Compound  Space group  Theory  Remark  Formation energy per atom [eV/atom]  experiment
Au2Cu2Sn3Bi  P3m1  PBEsol  -  -0.10  -
Ni5AgIn9  P31m  AM05  doubtful: it includes the strain energy of another functional's geometry  -0.16  -
LaPtAuGa2  P4/nmm  PBEsol  -  -0.87  -
AuAsS4  P-1  rVV10  -  -0.04  -
Sb2AsS2  C2/m  r2SCAN+rVV10  doubtful: it includes the strain energy of another functional's geometry  -0.26  -
In3P2As  C2  PBEsol  -  -0.20  -
CdHfO3  R-3  PBEsol  -  -2.61  -
ZrPtSe4  C2/m  PET-MAD-S 1.6+D3(BJ) (machine-learned potential)  -  -0.98  -
Zr6MnSi2  P-62m  r2SCAN+rVV10  -  -0.47  -
silver antimony sulfide (AgSbS2)  P2/c  r2SCAN  -  -0.24  AgSbS2 (phase not stated): formation enthalpy = -103 kJ/mol (298 K, EMF)
TaRhCoZn  F-43m  PET-OMat-S (machine-learned potential)  -  -0.36  -
NaLiMnBr4  I-4  PET-OMat-S (machine-learned potential)  -  -1.36  -
Ni2GaS3  Cc  r2SCAN+rVV10  -  -0.60  -
SrCa3Al4O10  P1  PBEsol  -  -3.09  -
CaMgCu  P4/nmm  HSE06  -  -0.09  -
Al2BPAs2  P3m1  r2SCAN-L  doubtful: it includes the strain energy of another functional's geometry  -0.22  -
Sr3Tl6AsP5  Cm  PET-OMAD-S (machine-learned potential)  -  -0.38  -
Ta3MoAs3P  Cm  PBEsol  -  -0.62  -
Mg4Pd6BiSb  C2/m  MACE-MPA-0 (machine-learned potential)  -  -0.61  -
RhAl3  P63/mmc  BLYP  doubtful: it includes the strain energy of another functional's geometry  -0.66  -
Ti2SbTe2  R-3m  rVV10  -  -0.49  -
Mg3PdAl3SnGe  P-6  vdW-DF3-opt2  -  -0.33  -
SnCoGe  F-43m  LDA  doubtful: it includes the strain energy of another functional's geometry  -0.15  -
In4SnTe5  I4/mmm  PBEsol  -  -0.28  -